{"formula": "selenium monosulfide", "sg": "C2, no. 5", "xc": "r2SCAN+rVV10", "electrons per atom (filled shells, Se 4p)": 4.0, "band centre from the valence band top (filled shells, Se 4p) [eV]": -3.12, "electrons per atom (filled shells, S 3p)": 4.2, "band centre from the valence band top (filled shells, S 3p) [eV]": -3.62}